When SrMnCl4 in P2/c, No. 13 is calculated with r²SCAN+U+rVV10, the density is 3.13 g/cm³ and the energy above competing phases is 26 meV/atom. We ran r2SCAN on Co2GeSi in P2_1, No. 4 and found that its density is 8.07 g/cm³, its energy above competing phases is 71 meV/atom, its cohesive energy is 4.70 eV/atom and its states at Fermi level is 0.19 per eV per atom. We ran r2SCAN on arsenopyrite (iron arsenic sulfide) and found that its density is 6.34 g/cm³ and its cohesive energy is 3.86 eV/atom. In the lab, it shows a density of 6.07 g/cm³ (arsenopyrite, natural mineral). We ran r²SCAN+rVV10 on Pd5Au2Sn in I4/mmm, No. 139 and found that its density is 13.68 g/cm³, its energy above competing phases is -17 meV/atom, its cohesive energy is 4.50 eV/atom and its states at Fermi level is 0.17 per eV per atom. When ScNiGe in Pnma, No. 62 is calculated with r²SCAN+rVV10, the density is 6.40 g/cm³, the energy above competing phases is -59 meV/atom, the cohesive energy is 5.26 eV/atom and the states at Fermi level is 0.43 per eV per atom. We ran r2SCAN on NaGdSe2 in R-3m, No. 166 and found that its density is 5.37 g/cm³, its energy above competing phases is -143 meV/atom and its cohesive energy is 4.50 eV/atom. We ran r2SCAN on ZrVN in P4/nmm, No. 129 and found that its density is 6.78 g/cm³, its energy above competing phases is -54 meV/atom, its cohesive energy is 6.41 eV/atom and its states at Fermi level is 0.35 per eV per atom. We ran vdW-DF-cx on As3Te2S in P-3m1, No. 164 and found that its density is 5.87 g/cm³, its energy above competing phases is 13 meV/atom and its states at Fermi level is 0.03 per eV per atom.